1. Co solute at the Σ7(0001) twist GB in hcp Ru, substituted for Ru, areal solute concentration 2.26 atoms/nm²: PBEsol + Landauer transport (remark: the same calculation in r2SCAN missed its lab check on pure metals' clean boundaries; what a magnetic solute adds depends strongly on the functional; the functionals differ on the solute's moment; may not be converged) specific resistance for spin-up electrons 1.24 fΩ m², spin-down areal resistance 1.22 fΩ m²
2. cobalt impurity at a Σ13 (320)/[001] symmetric tilt grain boundary in face-centered cubic copper, substituted for Cu, areal solute concentration 4.34 atoms/nm²: PBEsol + Landauer transport (remark: the same calculation in r2SCAN missed its lab check on pure metals' clean boundaries; the solute hardly binds there; the solute's site lies off the boundary plane; the functionals differ widely on the added resistance; what a magnetic solute adds depends strongly on the functional; may not be converged) specific resistance for spin-up electrons 0.295 fΩ m², spin-down areal resistance 2.19 fΩ m²
3. Σ25 (430)[001] symmetric tilt grain boundary in CsCl-type RuAl: r2SCAN + Landauer transport (remark: this method missed its lab check on pure metals' clean boundaries; may depend on the cell's size) specific resistance for spin-up electrons 1.75 fΩ m², spin-down areal resistance 1.65 fΩ m²
4. Ni segregated at the fcc Rh Σ5 (210)[001] symmetric tilt GB, substituted for Rh, areal solute concentration 1.24 atoms/nm²: r2SCAN + Landauer transport (remark: this method missed its lab check on pure metals' clean boundaries; what a magnetic solute adds depends strongly on the functional; the functionals differ on the solute's moment; may not be converged) specific resistance for spin-up electrons 0.721 fΩ m², spin-down areal resistance 0.669 fΩ m²